Computed values

CaNi2O4 (space group Pbcm) / DFT-r2SCAN / heat of formation -1.70 eV/atom
hexagonal W3O6(P2O7) (space group P-62m, #189) / r2SCAN+rVV10 / heat of formation -2.31 eV/atom